Within DFT-PBEsol, ordered AlP0.8Sb0.2(100) surface in I-4, #82 (8.8 Å thick layer) is found to have a conduction band minimum below the vacuum level of 4.52 eV.

Within DFT-HSE06, CsHg2InSe4(010) surface in I222, #23 (12.6 Å thick layer) is found to have a conduction band minimum below the vacuum level of 3.67 eV.

The (11-20) surface of InGa3P3Sb in P3m1 (8.1 Å film) was studied in HISS+SOC, where its conduction band minimum below the vacuum level equals 3.60 eV.

Within DFT-r2SCAN, Cs2CaClI3(100) surface in Immm, #71 (10.7 Å thick layer) is found to have a conduction band minimum below the vacuum level of 1.21 eV.

BaCdS2(001) surface in Pnma, #62 (6.9 Å thick layer) was studied in DFT-r2SCAN, where its conduction band minimum below the vacuum level equals 3.59 eV.

HgZn2S2Se(11-20) surface in P3m1, #156 (7.9 Å thick layer) was studied in DFT-r2SCAN, where its conduction band minimum below the vacuum level equals 4.21 eV.

SrScCuTe3(010) surface in P2_1/m, #11 (4.2 Å thick layer) was studied in DFT (LDA), where its conduction band minimum below the vacuum level equals 3.69 eV.

K2NaI3(100) surface in Immm, #71 (7.2 Å thick layer) was studied in DFT-r2SCAN, where its conduction band minimum below the vacuum level equals 1.68 eV.

Eu2O2S(11-20) surface in P-3m1, #164 (7.7 Å thick layer) was studied in DFT-HSE06 (remark: doubtful), where its conduction band minimum below the vacuum level equals 3.35 eV.

Within rev-vdW-DF2, Al2AsBi(110) surface in I-42d, #122 (10.6 Å thick layer) is found to have a conduction band minimum below the vacuum level of 4.43 eV.

Within BEEF-vdW, ordered AlP0.4As0.6(100) surface in C2, #5 (17.7 Å thick layer) is found to have a conduction band minimum below the vacuum level of 4.64 eV.

Within DFT-r2SCAN, the (110) surface of LiVSi2O6 in C2/c (12.5 Å film) is found to have a conduction band minimum below the vacuum level of 4.50 eV.

A (010) film of HgGa2Se2 (about 9 Å thick ({11-20} on the underlying hexagonal axes), with Te for the outermost Se) was studied in WC, where its conduction band minimum below the vacuum level equals 4.21 eV.

Mg2ZnS2Se(110) surface in Cmc2_1, #36 (6.0 Å thick layer) was studied in DFT (LDA), where its conduction band minimum below the vacuum level equals 3.56 eV.

FrLiHgSe2(100) surface in I-4m2, #119 (4.4 Å thick layer) was studied in DFT-r2SCAN, where its conduction band minimum below the vacuum level equals 3.05 eV.

The (001) facet of lutetium(III) telluride (Lu2Te3) in Fddd, #70 (12.6 Å thick layer) was studied in DFT-r2SCAN, where its conduction band minimum below the vacuum level equals 3.78 eV.